Simulation summary

| Formula | System | Functional | Remark | Result |
|---|---|---|---|---|
| amorphous HfO2 surface with an OH density of 6.7 nm⁻² | reaction O-H* + HfCp2Me2 → O-Hf(C5H5)2Me* + CH4 (HfCp2Me2 = bis(cyclopentadienyl)dimethylhafnium) at a full inhibitor layer of trimethoxy(propyl)silane (bound by Si(nPr)(OMe)3 + H* → SiC5H13O2* + CH4O; 2.5 per nm²), less one molecule per cell,, A = 1.19 nm² per cell | r²SCAN+rVV10 | one patch of a glass that a learned potential made | reacting H-C distance at the transition state 1.50 Å; reacting Hf-O distance at the transition state 2.16 Å; reacting O-H distance at the transition state 1.09 Å; reacting Hf-C distance at the transition state 2.68 Å |
| amorphous SiO2 surface with an OH density of 4.1 nm⁻² | reaction O-H* + Ru(tmm)(CO)3 → O-Ru(CO)3(tmm·H)* (Ru(tmm)(CO)3 = tricarbonyl(trimethylenemethane)ruthenium) at a full inhibitor layer of acetic acid (bound by AcOH + OH* → C2H3O2* + H2O; 3.4 per nm²), less one molecule per cell,, A = 1.45 nm² per cell | r²SCAN+rVV10 | one patch of a glass that a learned potential made; the slab has a lower form | reacting H-C distance at the transition state 1.23 Å; reacting Ru-O distance at the transition state 2.99 Å; reacting O-H distance at the transition state 1.60 Å; reacting Ru-C distance at the transition state 2.43 Å |
| Mo (110), bare | reaction [C6H5N]H* + AlEt3 → [C6H5N]AlEt2* + C2H6 (AlEt3 = triethylaluminium) at a full inhibitor layer of aniline (bound by aniline → C6H6N* + ½ H2; 2.6 per nm²), A = 1.54 nm² per cell | r²SCAN+rVV10 | - | reacting H-C distance at the transition state 1.51 Å; reacting Al-N distance at the transition state 1.97 Å; reacting N-H distance at the transition state 1.35 Å; reacting Al-C distance at the transition state 2.16 Å |
| amorphous Al2O3 surface with an OH density of 7.2 nm⁻² | reaction O-H* + Mo(PhEt)2 → O-Mo(PhEt)(PhEt·H)* (Mo(PhEt)2 = bis(ethylbenzene)molybdenum) at a full inhibitor layer of acetic acid (bound by AcOH + OH* → C2H3O2* + H2O; 5.4 per nm²), less one molecule per cell,, A = 1.11 nm² per cell | r²SCAN+rVV10 | a surface atom is drawn up, over an unknown barrier; an unconfirmed saddle; one patch of a glass that a learned potential made; the reference layer relaxed to a lower form; the slab has a lower form | reacting H-C distance at the transition state 1.36 Å; reacting Mo-O distance at the transition state 2.07 Å; reacting O-H distance at the transition state 1.28 Å; reacting Mo-C distance at the transition state 3.25 Å |
| β-phase Si3N4(0001) covered by 6.0 OH and 6.0 NH per nm² | reaction O-H* + Ru(tmm)(CO)3 → O-Ru(CO)3(tmm·H)* (Ru(tmm)(CO)3 = tricarbonyl(trimethylenemethane)ruthenium) at a full inhibitor layer of (dimethylamino)trimethylsilane (bound by SiMe3(NMe2) + H* → SiC3H9* + C2H7N; 2.0 per nm²), less one molecule per cell,, A = 1.50 nm² per cell | r²SCAN+rVV10 | the slab has a lower form | reacting H-C distance at the transition state 1.22 Å; reacting Ru-O distance at the transition state 3.02 Å; reacting O-H distance at the transition state 1.63 Å; reacting Ru-C distance at the transition state 2.47 Å |
| amorphous Ta2O5 surface with an OH density of 4.7 nm⁻² | reaction [C2H3O2]H* + Ru(EtCp)2 → [C2H3O2]Ru(EtCp)* + EtCpH (Ru(EtCp)2 = bis(ethylcyclopentadienyl)ruthenium) at a full inhibitor layer of acetic acid (bound by AcOH + OH* → C2H3O2* + H2O; 3.9 per nm²), A = 1.27 nm² per cell | r²SCAN+rVV10 | one patch of a glass that a learned potential made; the reference layer relaxed to a lower form; the slab has a lower form | reacting H-C distance at the transition state 1.11 Å; reacting Ru-O distance at the transition state 2.94 Å; reacting O-H distance at the transition state 2.11 Å; shortest reacting Ru–C bond distance in the transition-state structure, of 5 2.18 Å; maximum reacting Ru-C separation at the transition state among 5 2.43 Å |
| hydroxylated (-111) surface of monoclinic ZrO2, with 4.5 bridging OH groups per nm² | reaction O-H* + Ru(tmm)(CO)3 → O-Ru(CO)3(tmm·H)* (Ru(tmm)(CO)3 = tricarbonyl(trimethylenemethane)ruthenium) at a full inhibitor layer of acetic acid (bound by AcOH + OH* → C2H3O2* + H2O; 4.5 per nm²), less one molecule per cell,, A = 1.33 nm² per cell | r²SCAN+rVV10 | - | reacting H-C distance at the transition state 1.22 Å; reacting Ru-O distance at the transition state 3.12 Å; reacting O-H distance at the transition state 1.55 Å; reacting Ru-C distance at the transition state 2.61 Å |
| W (110), bare | reaction [C6H5N]H* + HfCp2Me2 → [C6H5N]Hf(C5H5)2Me* + CH4 (HfCp2Me2 = bis(cyclopentadienyl)dimethylhafnium) at a full inhibitor layer of aniline (bound by aniline → C6H6N* + ½ H2; 2.0 per nm²), A = 1.48 nm² per cell | r²SCAN+rVV10 | - | reacting H-C distance at the transition state 1.45 Å; reacting Hf-N distance at the transition state 2.37 Å; reacting N-H distance at the transition state 1.29 Å; reacting Hf-C distance at the transition state 2.66 Å |
| Ru (0001), bare | reaction [C6H5N]H* + RuCp2 → [C6H5N]Ru(C5H5)* + CpH (RuCp2 = bis(cyclopentadienyl)ruthenium) at a full inhibitor layer of aniline (bound by aniline → C6H6N* + ½ H2; 1.9 per nm²), A = 1.57 nm² per cell | r²SCAN+rVV10 | - | reacting H-C distance at the transition state 1.30 Å; reacting Ru-N distance at the transition state 2.05 Å; reacting N-H distance at the transition state 1.49 Å; shortest reacting Ru–C bond distance in the transition-state structure, of 5 2.14 Å; maximum reacting Ru-C separation at the transition state among 5 3.20 Å |
| OH-covered Cu2O(100) (5.6 bridging OH per nm²), a model for native Cu oxide | reaction O-H* + Ru(tmm)(CO)3 → O-Ru(CO)3(tmm·H)* (Ru(tmm)(CO)3 = tricarbonyl(trimethylenemethane)ruthenium) at a full inhibitor layer of 3-hexyne (bound by hexyne + H* → C6H11*; 2.8 per nm²), A = 1.43 nm² per cell | r²SCAN+rVV10 | - | reacting H-C distance at the transition state 1.39 Å; reacting Ru-O distance at the transition state 2.23 Å; reacting O-H distance at the transition state 1.18 Å; reacting Ru-C distance at the transition state 3.25 Å |
| amorphous TiO2 surface with an OH density of 4.1 nm⁻² | reaction O-H* + Ru(EtCp)2 → O-Ru(EtCp)* + EtCpH (Ru(EtCp)2 = bis(ethylcyclopentadienyl)ruthenium) at a full inhibitor layer of ethanol (bound by EtOH + OH* → C2H5O* + H2O; 4.1 per nm²), less one molecule per cell,, A = 1.46 nm² per cell | r²SCAN+rVV10 | an unconfirmed saddle; one patch of a glass that a learned potential made | reacting H-C distance at the transition state 1.40 Å; reacting Ru-O distance at the transition state 2.11 Å; reacting O-H distance at the transition state 1.22 Å; shortest reacting Ru–C bond distance in the transition-state structure, of 5 2.17 Å; maximum reacting Ru-C separation at the transition state among 5 3.20 Å |